First-principles data

* Mg2Ga in R32, neutral Mg vacancy (next to 6 Ga and 6 Mg), 24-atom cell: r2SCAN+D3(BJ)-ATM DOS near E_F (about ±0.4 eV) 0.374 states/eV per atom
* Mn2VCr3W2O16 in Imm2: r2SCAN-L (remark: not the ground state) DOS near E_F (about ±0.4 eV) 0.278 states/eV per atom, spin polarization near the Fermi level 83.51 %, maximum site-projected spin moment 3.647 μ_B
* BaPt₄In in No. 216, neutral Pt-site vacancy (VPt), simulation box of 24 atoms: r2SCAN+SOC DOS near E_F (about ±0.4 eV) 0.446 states/eV per atom
* WAl₅ in No. 182, La substituting for W (LaW), substituted fraction x = 1/8: r2SCAN+SOC DOS near E_F (about ±0.4 eV) 0.285 states/eV per atom
* Mg₂NiCu in No. 225: LAK DOS near E_F (about ±0.4 eV) 0.443 states/eV per atom
* Ba₄InO in No. 88: HSE06 DOS near E_F (about ±0.4 eV) 0.775 states/eV per atom
* Nb₃WCN₃ in No. 156, O substituting for N (ON) (site 1 of 3), substituted fraction x = 1/12: PBEsol DOS near E_F (about ±0.4 eV) 0.122 states/eV per atom
* HfIr₃B₄ in No. 176, neutral Ir-on-Hf antisite (IrHf), simulation box of 32 atoms: MS1 DOS near E_F (about ±0.4 eV) 0.255 states/eV per atom